First-principles data

- cubic Rh [Fm-3m, No. 225], (111) cleavage through a layer of substitutional Ir on Rh sites, Ir coverage 4.0 atoms nm⁻² or 1 per 4 primitive 1×1 cells, no net cell charge, cleavage through a 2.19 Å interlayer gap: r2SCAN meta-GGA (remark: not checked against measurements) relaxed work of separation (both faces together) 4.62 J/m²